Pb substituting for Sn in Sc6AlSn [#123] (substituted fraction x = 1/4) was studied in HSE12s, where its electronic density of states near the Fermi level (within about 0.4 eV) equals 1.268 states/eV per atom.

Within LDA, Sc2AsPO8 [Amm2] is found to have a hole effective mass (harmonic mean over directions) of 2.148 mₑ.

the (100) BaAuZnGa2 surface [#119] (thickness t = 6.9 Å) was studied in r²SCAN, where its mean nearest-neighbour distance equals 2.739 Å, its z_max − z_min of the slab's atomic positions equals 4.942 Å and its smallest interatomic separation equals 2.512 Å.

Within r²SCAN, S substituting for F (site 4 of 5) in NaZr2VF11 [C2/m] (1 in 22) is found to have a M_tot per cell of 5 μ_B and a largest local magnetic moment (spin contribution) of 2.045 μ_B.